DFT results

Calculations on ordered MnS0.75Te0.25 (Cm) (lattice parameters set to Cd4S3Te values) with HSE12s yield a calculated energy gap of 1.39 eV.

Calculations on the silver zinc indium sulfide AgZn3InS5 (P1) (at p = 1 GPa) with DFT (PBEsol) yield a calculated energy gap of 1.22 eV.

With vdW-DF-cx, we obtain for NbWS2Te2 (Cm) a calculated energy gap of 0.00 eV.

With HSE06 hybrid DFT, we obtain for the beryllium zinc telluride BeZnTe2 (Cm) a calculated energy gap of 2.75 eV.

With DFT-LDA, we obtain for germanane (GeH) (P-3m1) a calculated energy gap of 0.80 eV.

With r2SCAN meta-GGA, we obtain for the Au-Ni-Ag-In compound AuNiAgIn (F222) a calculated energy gap of 0.00 eV.

Calculations on PbSrSSe (R3m) (lattice parameters set to BaPbSSe values) with mTASK yield a calculated energy gap of 3.23 eV.

With DFT-LDA, we obtain for the vanadium molybdenum oxide V2MoO8 (Cmm2) (-1% isotropic strain within the (001) plane) (remark: doubtful: it relaxed to a cell whose proportions differ from the given one's by over 8%) a calculated energy gap of 0.44 eV.

With rSCAN, we obtain for PdSi (P213) a calculated energy gap of 0.00 eV. As measured, PdSi (B31, Pnma) has a band gap of 0 eV (a metal, no gap).

With HSE06 hybrid DFT, we obtain for BaGa3Mg (I4mm) a calculated energy gap of 0.00 eV.

With DFT-LDA, we obtain for dhcp Pd a calculated energy gap of 0.00 eV. In the lab, Pd (Fm-3m) shows a band gap of 0 eV (a metal, no gap).

Calculations on HfZrCSe (R3m) (on the lattice of HfZrCS) with HSEsol+SOC yield a calculated energy gap of 0.00 eV.

With TM, we obtain for the Ir-Pt compound IrPt (P4/nmm) (lattice parameters set to FePt values) a calculated energy gap of 0.00 eV.

Calculations on the vanadium tantalum niobium carbide VTa3Nb2C6 (P3m1) with HSE06 hybrid DFT yield a calculated energy gap of 0.00 eV.

With DD-RSH-CAM, we obtain for pyrite-type SiN2 (+1.5% [110] uniaxial strain, lateral dimensions fixed) a calculated energy gap of 7.35 eV.

Calculations on Cd2Li2Rb2Se3S (C2) with HSE06 hybrid DFT yield a calculated energy gap of 2.57 eV.

With HSE06 hybrid DFT, we obtain for AlGa3P2N2 (Pmm2) a calculated energy gap of 0.39 eV.

With HSEsol, we obtain for In4N2PSb (P3m1) (-2% isotropic strain within the (0001) plane) a calculated energy gap of 0.00 eV.

With M11, we obtain for Cu2RbCsBrCl3 (Cm) a calculated energy gap of 8.58 eV.

With HSE06 hybrid DFT, we obtain for K6B2AsP3 (P1) a calculated energy gap of 2.33 eV.

With evGW0@r2SCAN, we obtain for the indium aluminum gallium selenide In2AlGaSe4 (I-42m) (lattice parameters set to In2AlGaTe4 values) a calculated energy gap of 1.09 eV.

With HSE06 hybrid DFT, we obtain for the zirconium niobium nitride ZrNbN2 (P-6) a calculated energy gap of 0.00 eV.

Calculations on the zirconium sulfide ZrS2 (R-3m) (-3% isotropic strain within the (0001) plane) with vdW-DF2 yield a calculated energy gap of 0.77 eV. When unstrained ZrS2 (phase not stated) is measured, the band gap is 1.68 eV (indirect).

Calculations on CdSr2C3N6 (C2/m) with DD-RSH-CAM yield a calculated energy gap of 5.34 eV.